amorphous HfO2 with 6.7 OH per nm², surface Hf atom (bonded to 6 O, and to F of the adsorbate; 3.3 Å below the adsorbate-free surface's top heavy atom) beside intact adsorbed BF3, coverage 0.84 per nm² by r2SCAN ΔSCF on r2SCAN+rVV10 geometries (remark: its lab check passed, but had no case like this; one small patch, and a learned potential made the glass; its calibration, in a metal, may not carry over; a bond of the surface opens; less sure for a transition metal in a compound) -> core-level Hf 4f7/2 binding energy (from the vacuum level of the adsorbate-free surface, calibrated to one measured line) 20.94 eV